{"compound": "clean (112̄0)-oriented AlN surface", "system": "reaction N2H4(g) → N2H3* + H* (dissociative adsorption; N2H3 goes to the Al atom and H to the N atom) at two bonded surface atoms (bare Al and bare N), 1.07 nm² supercell", "method": "r2SCAN+rVV10", "length of the new N-Al bond in the product [Å]": 1.88, "length of the new H-N bond in the product [Å]": 1.02}